Relaxed structures from a DFT study of Sn on Mg's site in MgZn3Se4 (P-43m)

They can include metastable forms and reference structures, such as a clean host or a free molecule. Learned potentials proposed many of the starting structures, and made any amorphous part.

A periodic cell (Mg5Se24SnZn18, charge +2), relaxed in r2SCAN:
48
Lattice="-5.7376 -5.7376 5.7376 -5.7376 5.7376 5.7376 -5.7376 0 -11.4751" pbc="T T T"
Se -7.216 1.486 -7.184
Zn -8.547 -2.825 -5.805
Mg -5.744 0.009 -5.702
Zn -8.563 2.841 -5.649
Se -9.984 -4.25 -4.255
Se -7.218 -1.485 -4.267
Se -10.002 1.45 -4.271
Zn -2.926 -0.08 -2.92
Zn -8.596 -0.015 -2.86
Zn -5.735 2.848 -2.852
Zn -11.529 -2.824 -2.815
Zn -11.377 2.841 -2.834
Se -7.217 -4.266 -1.494
Se -15.726 -1.468 -1.484
Se -9.994 -1.49 -1.476
Se -4.31 -1.457 -1.468
Se -12.916 1.486 -1.491
Se -7.218 1.468 -1.474
Se -10.011 4.287 -1.44
Zn -8.606 -2.895 -0.003
Mg -11.439 0.007 -0.012
Mg -5.777 0.008 0.008
Zn -8.605 2.85 0
Se -7.199 4.286 1.438
Se -9.995 -4.266 1.488
Se -12.903 -1.462 1.462
Se -7.219 -1.491 1.473
Se -1.481 -1.468 1.475
Se -9.994 1.467 1.469
Se -4.294 1.485 1.482
Zn -5.676 -2.821 2.806
Zn -11.474 2.848 2.848
Zn -5.823 2.848 2.83
Zn -14.284 -0.085 2.916
Zn -8.616 -0.014 2.855
Zn -2.907 0.077 2.905
Se -7.227 -4.249 4.248
Se -9.995 -1.482 4.264
Se -4.259 -1.458 4.254
Se -7.206 1.452 4.261
Zn -8.644 2.845 5.637
Sn -5.736 -5.718 5.732
Mg -11.47 0.011 5.7
Mg -5.737 0.005 5.733
Zn -8.663 -2.826 5.796
Se -7.212 -1.46 7.213
Se -9.99 1.488 7.176
Zn -8.562 0.079 8.557

A periodic cell (Mg5Se24SnZn18), relaxed in r2SCAN with forces of up to 0.15 eV/Å left:
48
Lattice="-5.7376 -5.7376 5.7376 -5.7376 5.7376 5.7376 -5.7376 0 -11.4751" pbc="T T T"
Se -10.016 -1.462 -7.178
Se -7.165 1.448 -7.231
Mg -5.698 0.01 -5.761
Sn -11.443 -5.694 -5.721
Zn -8.543 -2.796 -5.722
Mg -11.467 0.023 -5.733
Zn -8.548 2.817 -5.729
Se -12.915 -1.462 -4.286
Se -7.143 -1.416 -4.254
Se -9.994 1.474 -4.258
Se -9.797 -4.058 -4.053
Se -13.081 4.101 -4.13
Zn -14.306 -0.002 -2.884
Zn -8.588 0.007 -2.868
Zn -2.914 -0.002 -2.928
Zn -11.461 -2.789 -2.805
Zn -11.468 2.817 -2.813
Se -4.253 -1.469 -1.476
Se -7.199 1.489 -1.478
Se -9.986 4.261 -1.474
Se -7.163 -4.233 -1.412
Se -9.993 -1.393 -1.42
Se -12.953 1.447 -1.419
Zn -8.591 -2.821 0.002
Mg -5.727 0.011 -0.046
Zn -8.602 2.863 -0.001
Mg -11.477 0.018 0.058
Se -10.015 -4.231 1.426
Se -7.193 -1.41 1.444
Se -4.247 1.439 1.425
Se -12.949 -1.469 1.485
Se -9.995 1.486 1.486
Se -7.212 4.256 1.473
Zn -5.732 -2.809 2.833
Zn -5.74 2.805 2.811
Zn -11.465 -2.865 2.863
Zn -14.273 0.011 2.938
Zn -8.605 -0.001 2.873
Zn -2.891 0 2.891
Zn -11.464 2.872 2.878
Se -7.378 -4.098 4.095
Se -4.122 4.088 4.119
Se -10.041 -1.426 4.264
Se -7.207 1.47 4.268
Zn -8.647 -2.808 5.738
Zn -8.657 2.816 5.733
Mg -11.487 0 5.771
Se -10.029 1.444 7.241

A periodic cell (Mg5Se24SnZn18, charge -2), relaxed in r2SCAN with forces of up to 0.10 eV/Å left:
48
Lattice="-5.7376 -5.7376 5.7376 -5.7376 5.7376 5.7376 -5.7376 0 -11.4751" pbc="T T T"
Se -9.938 -1.262 -7.262
Se -7.196 1.511 -7.232
Se -9.969 4.217 -7.235
Zn -9.19 -3.453 -6.236
Mg -5.85 -0.042 -5.735
Zn -8.63 2.837 -5.721
Se -7.246 -1.498 -4.274
Se -10.001 1.459 -4.233
Se -12.93 4.122 -4.184
Se -9.747 -4.138 -3.93
Zn -14.239 -0.162 -2.938
Zn -8.534 -0.023 -2.887
Zn -2.984 -0.017 -2.928
Zn -11.405 -2.821 -2.78
Zn -5.797 -2.77 -2.837
Zn -11.492 2.804 -2.809
Se -12.91 1.327 -1.483
Se -7.205 1.523 -1.485
Se -7.185 -4.216 -1.354
Se -4.257 -1.457 -1.423
Se -10.006 -1.362 -1.404
Se -10.032 4.234 -1.405
Mg -5.762 0.048 -0.018
Zn -8.617 2.846 0.028
Zn -8.608 -2.756 0.065
Mg -11.476 0.023 0.105
Se -10.119 -4.259 1.359
Se -7.195 -1.363 1.422
Se -4.221 1.504 1.398
Se -12.975 -1.468 1.499
Se -10.043 1.532 1.529
Se -7.224 4.248 1.501
Zn -11.455 -2.851 2.85
Zn -8.591 0.003 2.805
Zn -2.774 0.019 2.768
Zn -5.701 2.824 2.865
Zn -14.274 -0.06 3.042
Zn -5.169 -3.451 3.454
Se -7.595 -3.837 3.7
Se -10.096 -1.357 4.247
Se -7.211 1.48 4.259
Sn -5.733 -5.177 5.535
Zn -8.647 -2.835 5.622
Mg -5.711 0.03 5.713
Mg -11.517 0.024 5.808
Zn -8.573 2.864 5.778
Se -7.107 -1.58 7.107
Se -9.894 1.352 7.178

A periodic cell (Mg5Se24SnZn18, charge -4), relaxed in r2SCAN with forces of up to 0.13 eV/Å left:
48
Lattice="-5.7376 -5.7376 5.7376 -5.7376 5.7376 5.7376 -5.7376 0 -11.4751" pbc="T T T"
Se -7.233 1.415 -7.233
Zn -9.197 -3.312 -6.237
Mg -5.602 0.067 -5.818
Zn -8.648 2.804 -5.782
Mg -11.146 -0.495 -5.447
Sn -10.648 -5.008 -4.92
Se -12.807 4.157 -4.337
Se -9.941 1.408 -4.219
Se -9.768 -2.314 -4.089
Se -6.787 -1.182 -4.078
Zn -11.942 -3.3 -3.491
Zn -2.866 -0.016 -2.862
Zn -11.469 2.78 -2.859
Zn -5.732 2.809 -2.942
Zn -8.538 -0.087 -2.775
Zn -5.695 -2.784 -2.729
Se -7.315 -4.262 -1.56
Se -12.959 1.393 -1.496
Se -7.132 1.507 -1.396
Se -9.978 4.143 -1.409
Se -4.121 -1.528 -1.33
Se -9.974 -1.192 -1.138
Zn -8.599 -2.769 -0.049
Mg -5.676 -0.027 -0.011
Zn -8.59 2.828 0.078
Mg -11.547 0.114 0.205
Se -9.906 -4.231 1.428
Se -7.205 -1.422 1.435
Se -4.231 1.454 1.416
Se -12.943 -1.58 1.452
Se -7.167 4.213 1.522
Se -9.984 1.525 1.628
Zn -14.641 -0.06 2.591
Zn -2.718 -0.076 2.682
Zn -5.874 -2.94 2.791
Zn -8.551 0.009 2.916
Zn -5.705 2.726 2.956
Se -4.323 -1.441 3.909
Se -7.261 -4.299 4.225
Se -10.105 -1.423 4.176
Se -7.066 1.257 4.389
Se -4.387 4.184 4.351
Zn -8.704 -2.885 5.554
Mg -11.601 0.01 5.671
Zn -8.458 2.699 5.819
Se -7.537 -1.425 7.109
Se -10.09 1.397 7.176
Zn -8.787 -0.083 8.715

A periodic cell (Mg5Se24SnZn18, charge -3, atomic moments summing to 0.6 μB), relaxed in r2SCAN with forces of up to 0.13 eV/Å left:
48
Lattice="-5.7376 -5.7376 5.7376 -5.7376 5.7376 5.7376 -5.7376 0 -11.4751" pbc="T T T"
Se -7.186 1.401 -7.272
Zn -9.242 -3.324 -6.443
Mg -5.626 0.048 -5.784
Zn -8.612 2.796 -5.804
Mg -11.121 -0.466 -5.522
Sn -10.543 -4.99 -4.899
Se -12.776 4.241 -4.379
Se -9.568 -2.37 -4.24
Se -9.946 1.412 -4.24
Se -6.785 -1.13 -3.984
Zn -11.6 -2.925 -3.053
Zn -11.478 2.826 -2.904
Zn -5.759 2.787 -2.893
Zn -2.869 -0.017 -2.817
Zn -5.722 -2.832 -2.726
Zn -8.6 -0.059 -2.745
Se -12.96 1.391 -1.562
Se -7.347 -4.295 -1.548
Se -7.191 1.487 -1.359
Se -10.013 4.124 -1.377
Se -4.15 -1.545 -1.333
Se -10.154 -1.337 -1.266
Zn -8.685 -2.82 -0.066
Mg -5.689 -0.036 0.001
Zn -8.602 2.825 0.121
Mg -11.602 0.089 0.177
Se -7.29 -1.436 1.379
Se -4.251 1.477 1.415
Se -9.936 -4.248 1.467
Se -12.973 -1.576 1.491
Se -7.189 4.223 1.542
Se -10.022 1.475 1.607
Zn -2.73 -0.048 2.636
Zn -5.939 -2.956 2.721
Zn -14.637 -0.091 2.706
Zn -8.579 -0.013 2.936
Zn -5.719 2.751 2.965
Se -4.37 -1.423 3.812
Se -10.093 -1.464 4.223
Se -7.227 -4.31 4.256
Se -4.343 4.187 4.339
Se -7.078 1.261 4.381
Zn -8.647 -2.898 5.599
Mg -11.601 -0.01 5.685
Zn -8.448 2.741 5.801
Se -7.409 -1.462 7.152
Se -10.077 1.406 7.151
Zn -8.769 -0.114 8.64

A periodic cell (Mg5Se24SnZn18, charge -1, atomic moments summing to 0.5 μB), relaxed in r2SCAN:
48
Lattice="-5.7376 -5.7376 5.7376 -5.7376 5.7376 5.7376 -5.7376 0 -11.4751" pbc="T T T"
Se -7.202 1.421 -7.209
Sn -10.942 -5.122 -6.165
Zn -8.71 -2.966 -5.771
Mg -11.443 0.007 -5.754
Mg -5.754 -0.038 -5.757
Zn -8.586 2.78 -5.705
Se -12.898 -1.494 -4.302
Se -7.218 -1.479 -4.285
Se -12.847 4.319 -4.348
Se -10.011 1.45 -4.236
Se -9.773 -4.065 -3.83
Zn -14.301 -0.039 -2.859
Zn -8.597 -0.026 -2.87
Zn -2.971 -0.043 -2.93
Zn -11.53 2.893 -2.907
Zn -5.748 2.865 -2.866
Zn -5.777 -2.849 -2.845
Zn -11.509 -2.802 -2.738
Se -4.272 -1.497 -1.46
Se -12.918 1.462 -1.467
Se -7.214 1.47 -1.47
Se -10.011 -1.383 -1.377
Se -10.009 4.211 -1.434
Se -7.154 -4.249 -1.349
Zn -8.621 -2.835 0.034
Mg -5.737 -0.005 -0.037
Zn -8.616 2.837 0.027
Mg -11.499 0.049 0.066
Se -10.075 -4.263 1.417
Se -4.268 1.425 1.432
Se -12.967 -1.47 1.491
Se -7.206 -1.42 1.46
Se -10.017 1.482 1.525
Se -7.215 4.244 1.488
Zn -2.807 -0.058 2.788
Zn -5.764 2.767 2.847
Zn -5.728 -2.864 2.883
Zn -8.615 -0.011 2.893
Zn -14.27 -0.058 3.036
Se -7.503 -4.088 4.046
Se -4.13 4.031 4.127
Se -4.249 -1.428 4.24
Se -10.074 -1.424 4.279
Se -7.229 1.451 4.294
Zn -8.673 -2.832 5.752
Mg -11.453 0.019 5.832
Zn -8.554 2.907 5.805
Se -9.961 1.475 7.244

A periodic cell (Mg5Se24SnZn18, charge +1, atomic moments summing to 0.7 μB), relaxed in r2SCAN:
48
Lattice="-5.7376 -5.7376 5.7376 -5.7376 5.7376 5.7376 -5.7376 0 -11.4751" pbc="T T T"
Se -9.92 4.183 -7.29
Se -7.197 1.463 -7.21
Zn -8.558 -2.828 -5.769
Mg -5.728 0.006 -5.736
Zn -8.561 2.831 -5.694
Se -7.193 -1.456 -4.271
Se -10 1.462 -4.268
Se -9.914 -4.184 -4.182
Zn -14.3 0.034 -2.908
Zn -8.598 -0.006 -2.867
Zn -2.921 -0.042 -2.919
Zn -5.734 2.861 -2.862
Zn -11.497 -2.825 -2.825
Zn -11.426 2.835 -2.834
Se -7.198 -4.256 -1.464
Se -10.001 -1.453 -1.458
Se -4.285 -1.467 -1.472
Se -12.933 1.464 -1.463
Se -7.212 1.476 -1.48
Se -10.002 4.271 -1.459
Zn -8.606 -2.869 -0.004
Mg -11.458 0.009 0.015
Mg -5.755 0.008 -0.02
Zn -8.605 2.853 -0.003
Se -10.013 -4.256 1.458
Se -12.926 -1.468 1.467
Se -7.211 -1.455 1.454
Se -9.999 1.476 1.474
Se -4.276 1.462 1.455
Se -7.208 4.271 1.455
Zn -5.713 -2.825 2.819
Zn -5.781 2.833 2.825
Zn -14.29 -0.043 2.913
Zn -8.613 -0.006 2.86
Zn -2.907 0.034 2.899
Zn -11.476 2.861 2.856
Se -7.296 -4.185 4.176
Se -10.019 -1.454 4.266
Se -4.278 -1.466 4.275
Se -7.209 1.462 4.261
Sn -5.734 -5.726 5.732
Mg -11.484 0.007 5.732
Mg -5.736 0.017 5.734
Zn -8.647 2.831 5.686
Zn -8.651 -2.828 5.762
Se -7.193 -1.467 7.192
Se -10.011 1.464 7.204
Se -7.286 4.185 7.281

A periodic cell (Mg5Se24SnZn18), relaxed in r2SCAN with forces of up to 0.13 eV/Å left:
48
Lattice="-5.7376 -5.7376 5.7376 -5.7376 5.7376 5.7376 -5.7376 0 -11.4751" pbc="T T T"
Se -9.828 4.031 -7.373
Se -7.152 1.411 -7.246
Mg -5.712 -0.025 -5.76
Zn -8.55 -2.838 -5.742
Zn -8.528 2.765 -5.733
Se -7.17 -1.435 -4.259
Se -10.001 1.458 -4.267
Se -13 4.169 -4.21
Se -9.822 -4.089 -4.083
Zn -5.747 -2.873 -2.852
Zn -14.297 -0.057 -2.903
Zn -8.608 -0.006 -2.86
Zn -2.958 0.01 -2.914
Zn -5.767 2.886 -2.864
Zn -11.461 -2.807 -2.832
Zn -11.463 2.82 -2.831
Se -4.268 -1.48 -1.464
Se -12.955 1.438 -1.463
Se -7.217 1.483 -1.475
Se -9.984 4.252 -1.475
Se -7.185 -4.233 -1.398
Se -10.017 -1.411 -1.421
Zn -8.629 -2.846 0.02
Mg -5.746 0.004 -0.049
Zn -8.603 2.859 0.018
Mg -11.498 0.023 0.052
Se -10.067 -4.237 1.436
Se -7.209 -1.417 1.437
Se -4.258 1.421 1.42
Se -12.967 -1.466 1.477
Se -10.013 1.482 1.488
Se -7.231 4.265 1.488
Zn -5.749 -2.825 2.829
Zn -5.755 2.8 2.809
Zn -14.288 0.019 2.938
Zn -8.62 -0.005 2.866
Zn -2.886 -0.007 2.877
Se -7.418 -4.079 4.083
Se -4.265 -1.485 4.263
Se -10.073 -1.409 4.267
Se -7.216 1.463 4.263
Zn -8.68 -2.81 5.727
Mg -5.715 0.008 5.706
Zn -8.651 2.817 5.742
Mg -11.5 0.015 5.8
Se -7.162 -1.481 7.151
Se -10.007 1.446 7.254
Sn -11.403 0.066 11.384

A periodic cell (Mg5Se24SnZn18, charge -1, atomic moments summing to 0.5 μB), relaxed in r2SCAN with forces of up to 0.11 eV/Å left:
48
Lattice="-5.7376 -5.7376 5.7376 -5.7376 5.7376 5.7376 -5.7376 0 -11.4751" pbc="T T T"
Se -7.14 1.457 -7.26
Zn -8.546 -2.661 -5.791
Zn -8.565 2.827 -5.779
Mg -11.468 0.041 -5.739
Mg -5.642 0.07 -5.748
Sn -10.871 5.37 -5.148
Se -7.123 -1.336 -4.277
Se -10.009 1.491 -4.265
Se -9.795 -3.739 -4.051
Zn -5.792 -2.852 -2.859
Zn -8.604 0.029 -2.868
Zn -11.531 -2.654 -2.801
Zn -2.802 0.049 -2.816
Zn -11.528 2.827 -2.826
Se -7.252 -4.301 -1.517
Se -4.281 -1.464 -1.504
Se -7.195 1.487 -1.46
Se -9.999 -1.341 -1.376
Se -13.009 1.455 -1.411
Se -10.031 4.225 -1.442
Zn -8.573 -2.847 -0.033
Mg -5.744 -0.029 -0.025
Zn -8.617 2.861 0.014
Mg -11.507 0.053 0.077
Se -4.261 1.454 1.377
Se -9.939 -4.23 1.485
Se -12.918 -1.515 1.459
Se -7.2 -1.463 1.476
Se -10.016 1.498 1.51
Se -7.228 4.269 1.458
Se -1.693 -1.654 1.588
Zn -14.527 -0.074 2.688
Zn -2.907 0.045 2.842
Zn -5.765 2.809 2.762
Zn -11.443 -2.868 2.868
Zn -5.791 -2.905 2.912
Zn -8.613 -0.006 2.86
Se -4.132 4.077 4.032
Se -4.307 -1.4 4.236
Se -7.217 1.477 4.244
Se -7.116 -4.336 4.348
Se -9.991 -1.464 4.268
Zn -8.54 -2.892 5.67
Mg -11.524 -0.013 5.695
Zn -8.701 2.817 5.687
Se -7.231 -1.391 7.166
Se -10.095 1.452 7.18
Zn -8.64 0.053 8.552

A periodic cell (Mg11Se48SnZn36, charge +2), relaxed in r2SCAN:
96
Lattice="5.7376 11.4751 5.7376 5.7376 5.7376 -11.4751 -5.7376 11.4751 -5.7376" pbc="T T T"
Zn 0.084 14.292 -14.281
Se 1.47 15.75 -12.92
Zn -2.839 14.369 -11.483
Zn 2.856 20.065 -11.464
Zn 2.813 8.671 -11.391
Zn 2.878 14.339 -11.45
Mg -0.003 17.215 -11.447
Se 4.27 10.037 -10.008
Se 1.463 12.94 -10.012
Se -1.468 15.745 -9.993
Se 4.267 15.754 -10.007
Se 1.462 18.681 -9.999
Se 4.267 21.47 -10.012
Zn -2.808 11.565 -8.662
Zn -0.008 8.632 -8.576
Zn 2.86 11.5 -8.592
Zn 5.714 14.341 -8.617
Zn 0.031 14.363 -8.614
Zn 2.86 17.21 -8.609
Zn 5.721 20.072 -8.602
Zn 2.871 22.938 -8.621
Zn 2.813 5.827 -8.546
Zn 5.654 8.676 -8.544
Se 4.268 7.213 -7.18
Se 1.482 10.008 -7.205
Se 7.211 9.999 -7.215
Se 4.274 12.945 -7.203
Se -1.442 12.951 -7.207
Se 1.471 15.751 -7.199
Se 7.182 15.756 -7.207
Se 4.256 18.686 -7.205
Se 1.469 21.489 -7.219
Se 7.213 21.472 -7.207
Se 4.272 24.427 -7.223
Zn 8.547 14.301 -5.818
Zn -2.806 14.414 -5.821
Zn 2.856 20.089 -5.755
Zn -2.805 8.554 -5.653
Zn 2.861 8.625 -5.707
Mg 0.028 11.477 -5.741
Mg 5.742 11.478 -5.737
Zn 2.867 14.342 -5.745
Mg 0.001 17.215 -5.733
Mg 5.706 17.22 -5.735
Mg 5.733 22.947 -5.738
Se 1.464 7.202 -4.274
Se -1.444 10.012 -4.267
Se 4.276 10.014 -4.267
Se 1.476 12.943 -4.275
Se -4.253 12.97 -4.254
Se 7.22 12.963 -4.272
Se -1.477 15.736 -4.265
Se 9.998 15.738 -4.252
Se 4.257 15.751 -4.269
Se 1.466 18.7 -4.255
Se 7.178 18.693 -4.263
Se 4.253 21.483 -4.259
Zn 0.083 2.934 -2.924
Zn 2.884 5.763 -2.877
Zn 0.027 8.601 -2.859
Zn 5.73 8.604 -2.87
Zn 2.867 11.473 -2.877
Zn 0.011 14.327 -2.882
Zn 5.72 14.352 -2.881
Zn 2.854 17.2 -2.866
Zn -0.08 20.039 -2.928
Zn -2.84 5.736 -2.84
Zn -2.809 11.404 -2.81
Se 1.468 4.3 -1.468
Se -1.466 7.226 -1.466
Se 4.273 7.208 -1.463
Se 1.47 10.017 -1.47
Se -1.478 12.948 -1.478
Se 4.271 12.948 -1.481
Se 1.463 15.732 -1.47
Se 7.217 15.746 -1.485
Se -1.471 18.666 -1.472
Se 4.253 18.689 -1.466
Se 1.487 21.476 -1.478
Sn 0.003 0.013 0.002
Mg 0.001 5.774 0.001
Zn 2.858 8.603 -0.023
Mg -0.001 11.477 -0.001
Mg 5.74 11.482 -0.031
Zn 2.873 14.334 -0.016
Mg -0.001 17.189 -0.001
Mg 5.737 17.21 -0.004
Se 4.268 10.018 1.445
Se 7.213 12.956 1.44
Se 1.469 7.226 1.468
Se 1.476 12.951 1.476
Se 4.268 15.734 1.475
Se 1.475 18.657 1.475
Zn 2.847 5.739 2.847
Zn 2.808 11.404 2.809
Se 4.254 12.967 4.254

A periodic cell (Mg11Se48SnZn36), relaxed in r2SCAN:
96
Lattice="5.7376 11.4751 5.7376 5.7376 5.7376 -11.4751 -5.7376 11.4751 -5.7376" pbc="T T T"
Se 1.65 18.879 -15.553
Zn 2.864 11.482 -14.343
Zn 0 14.304 -14.297
Zn 2.922 17.219 -14.283
Se 4.267 12.95 -12.942
Se 1.466 15.75 -12.943
Mg 0.004 11.49 -11.468
Mg 5.736 11.478 -11.473
Zn 2.864 14.348 -11.475
Mg 0 17.222 -11.472
Zn 2.884 20.11 -11.462
Se 4.264 10.009 -10.005
Se 1.468 12.953 -10.006
Se 4.268 15.744 -10.01
Se -1.473 15.75 -10.005
Se 1.473 18.697 -10.013
Se 7.176 18.704 -10.034
Se 4.27 21.514 -9.995
Se 7.209 24.435 -10.002
Zn -2.822 11.472 -8.651
Zn 2.826 5.737 -8.56
Zn 0.015 8.605 -8.616
Zn 2.862 11.48 -8.611
Zn -0.008 14.342 -8.609
Zn 5.729 14.343 -8.607
Zn 2.868 17.217 -8.618
Zn 5.73 20.097 -8.613
Zn 2.854 22.958 -8.598
Zn 5.736 8.674 -8.542
Se 9.846 18.836 -7.365
Se 4.266 7.213 -7.206
Se 1.466 10.013 -7.207
Se 7.214 10.064 -7.154
Se -1.475 12.947 -7.203
Se 4.26 12.947 -7.207
Se 1.474 15.739 -7.227
Se 7.206 15.741 -7.212
Se 4.278 18.681 -7.22
Se 1.465 21.48 -7.205
Se 7.178 21.522 -7.219
Se 4.249 24.402 -7.167
Mg 0.025 17.223 -5.774
Zn 2.885 20.084 -5.756
Zn 2.857 2.867 -5.721
Mg 0.013 5.755 -5.73
Zn -2.82 8.563 -5.734
Zn 2.861 8.609 -5.738
Sn -5.712 11.511 -5.721
Mg -0.001 11.484 -5.733
Mg 5.702 11.489 -5.711
Zn 2.861 14.347 -5.739
Zn 8.562 14.304 -5.741
Zn -2.812 14.406 -5.729
Mg 5.741 17.214 -5.742
Zn 8.558 20.13 -5.742
Se 1.469 7.217 -4.262
Se -1.474 10.014 -4.266
Se 4.25 10.004 -4.26
Se 1.463 12.957 -4.262
Se 4.272 15.742 -4.274
Se -1.419 15.801 -4.26
Se 1.492 18.665 -4.315
Se 7.217 18.679 -4.274
Se 4.306 21.47 -4.298
Se 7.165 12.933 -4.249
Se 9.86 15.605 -4.125
Zn -0.004 2.918 -2.911
Zn 2.862 5.739 -2.87
Zn -0.004 8.613 -2.87
Zn 5.734 8.608 -2.872
Zn 2.86 11.483 -2.864
Zn 5.721 14.347 -2.853
Zn 0.018 14.375 -2.854
Zn 2.879 17.22 -2.884
Zn 0.005 20.043 -2.919
Se 1.622 21.334 -1.619
Se 1.47 4.27 -1.466
Se 4.266 7.209 -1.475
Se 1.466 10.008 -1.469
Se 4.258 12.949 -1.455
Se 1.485 15.776 -1.465
Se -1.464 18.698 -1.471
Se 4.31 18.662 -1.486
Se -1.426 12.974 -1.43
Se 7.18 15.734 -1.432
Zn 2.867 8.607 -0.007
Mg 0.005 11.469 0.005
Mg 5.737 11.478 0.002
Zn 2.867 14.365 0.003
Mg 0.003 17.232 0.001
Se 4.259 15.788 1.445
Se 1.468 7.21 1.469
Se 4.268 10.004 1.466
Se 7.201 12.942 1.482
Zn 2.82 11.47 2.816
Zn 2.873 5.745 2.873

A periodic cell (Mg11Se48SnZn36, charge +1, atomic moments summing to 0.7 μB), relaxed in r2SCAN with forces of up to 0.11 eV/Å left:
96
Lattice="5.7376 11.4751 5.7376 5.7376 5.7376 -11.4751 -5.7376 11.4751 -5.7376" pbc="T T T"
Zn 0.041 14.298 -14.284
Se 1.472 15.749 -12.932
Mg 0.003 11.477 -11.471
Zn -2.866 14.344 -11.471
Zn 2.87 14.334 -11.466
Mg -0.003 17.208 -11.456
Zn 2.865 20.078 -11.461
Zn 2.821 8.661 -11.433
Se 4.272 10.017 -10.006
Se 1.468 12.94 -10.009
Se -1.475 15.736 -10.001
Se 4.266 15.738 -10.008
Se 1.467 18.679 -10.006
Se 4.266 21.483 -10.004
Zn -2.811 11.516 -8.655
Zn 2.82 5.779 -8.55
Zn 0.004 8.606 -8.603
Zn 2.861 11.481 -8.603
Zn 0.011 14.345 -8.614
Zn 5.725 14.334 -8.612
Zn 2.866 17.204 -8.614
Zn 5.723 20.078 -8.608
Zn 2.86 22.937 -8.608
Zn 5.697 8.661 -8.549
Se 4.271 7.205 -7.192
Se 1.474 9.998 -7.212
Se 7.21 10.019 -7.189
Se -1.454 12.943 -7.203
Se 4.268 12.939 -7.209
Se 1.474 15.735 -7.213
Se 7.199 15.743 -7.208
Se 4.269 18.673 -7.213
Se 1.466 21.475 -7.209
Se 7.195 21.488 -7.213
Se 4.26 24.407 -7.195
Zn 8.555 14.295 -5.774
Zn -2.812 14.398 -5.778
Mg 0.012 17.212 -5.757
Zn 2.875 20.079 -5.756
Mg 0.005 5.739 -5.734
Zn -2.808 8.56 -5.695
Zn 2.86 8.607 -5.727
Sn -5.731 11.484 -5.733
Mg 0.02 11.47 -5.74
Mg 5.718 11.475 -5.726
Zn 2.867 14.336 -5.743
Mg 5.725 17.208 -5.738
Se 1.467 7.203 -4.27
Se -1.456 10.011 -4.265
Se 4.263 9.998 -4.264
Se 1.47 12.942 -4.27
Se 7.191 12.938 -4.258
Se 4.266 15.737 -4.271
Se -1.451 15.757 -4.265
Se 1.48 18.675 -4.285
Se 7.203 18.678 -4.272
Se 4.28 21.473 -4.278
Se -4.181 13.036 -4.182
Se 9.927 15.665 -4.184
Zn 0.041 2.923 -2.915
Zn -2.863 5.732 -2.863
Zn 2.872 5.743 -2.876
Zn 0.01 8.596 -2.867
Zn 5.732 8.598 -2.87
Zn 2.861 11.466 -2.871
Zn 0.014 14.341 -2.872
Zn 5.719 14.341 -2.862
Zn 2.867 17.199 -2.877
Zn -0.036 20.032 -2.92
Zn -2.813 11.442 -2.813
Se 1.469 4.279 -1.465
Se -1.473 7.208 -1.473
Se 4.267 7.202 -1.469
Se 1.468 10.001 -1.471
Se 4.263 12.936 -1.469
Se -1.454 12.953 -1.454
Se 1.471 15.745 -1.471
Se 7.197 15.736 -1.459
Se -1.466 18.678 -1.466
Se 4.28 18.669 -1.477
Se 1.555 21.401 -1.549
Mg 0 5.755 0
Zn 2.863 8.597 -0.012
Mg 0.002 11.458 0.002
Mg 5.738 11.47 -0.013
Zn 2.867 14.341 -0.014
Mg 0.003 17.201 0.003
Se 1.472 7.208 1.472
Se 4.267 10.005 1.462
Se 7.204 12.94 1.466
Se 1.457 12.95 1.457
Se 4.263 15.75 1.458
Se 1.471 18.683 1.47
Zn 2.818 11.437 2.819
Zn 2.862 5.734 2.863
Se 4.187 13.03 4.187

A periodic cell (Mg5Se24SnZn18), relaxed in r2SCAN:
48
Lattice="-5.7376 -5.7376 5.7376 -5.7376 5.7376 5.7376 -5.7376 0 -11.4751" pbc="T T T"
Se -7.244 1.463 -7.239
Zn -8.522 -2.874 -5.802
Mg -5.747 -0.006 -5.809
Zn -8.705 2.902 -5.82
Se -7.157 -1.481 -4.307
Se -9.974 1.402 -4.305
Se -9.785 -4.214 -4.185
Zn -2.913 -0.096 -2.98
Zn -8.568 -0.044 -2.908
Zn -11.413 2.737 -2.863
Zn -5.725 2.823 -2.931
Zn -11.421 -2.835 -2.834
Se -9.967 -1.453 -1.454
Se -4.26 -1.501 -1.483
Se -12.935 1.39 -1.484
Se -7.188 1.445 -1.517
Se -10.003 4.222 -1.499
Zn -8.578 -2.907 -0.035
Mg -11.472 -0.026 0.016
Mg -5.723 0.005 -0.033
Zn -8.588 2.825 -0.038
Sn -0.793 0.749 0.767
Se -10.011 -4.302 1.393
Se -12.938 -1.54 1.417
Se -7.191 -1.477 1.404
Se -9.992 1.452 1.446
Se -7.195 4.199 1.437
Se -4.279 1.461 1.469
Zn -5.691 -2.878 2.754
Zn -8.593 -0.039 2.818
Zn -11.457 2.845 2.842
Zn -14.253 -0.108 2.884
Zn -2.951 -0.09 2.913
Zn -5.682 2.916 2.937
Se -7.3 -4.218 4.021
Se -10.041 -1.467 4.205
Se -12.909 1.442 4.25
Se -7.187 1.406 4.211
Se -4.33 -1.536 4.303
Se -4.445 4.379 4.424
Zn -8.664 -2.859 5.655
Mg -11.493 -0.041 5.729
Zn -8.631 2.735 5.652
Mg -5.789 -0.032 5.766
Se -7.257 -1.502 7.225
Se -10 1.388 7.18
Se -7.309 4.013 7.289
Zn -8.715 -0.107 8.701
